Simulation summary

Crystal, Functional, Remark, Thermochemical threshold energy at 0 K [eV]
gas-phase ion-pair formation e⁻ + CuCp(N2) → Cu(N2)⁺ + Cp⁻ + e⁻, CCSD(T)//ωB97X-D3(BJ), not checked against measurements; some of this molecule's thresholds have a large triples correction, 8.68